Calculated properties

* ordered Mg<sub>0.75</sub>Zn<sub>0.25</sub>O [C2/m], (010) plane strained biaxially by -0.8%: DFT-PBEsol energy relative to the unstrained structure 1.642 meV per atom, mean in-plane stress σ<sub>∥</sub> (positive = tensile) -2.976 GPa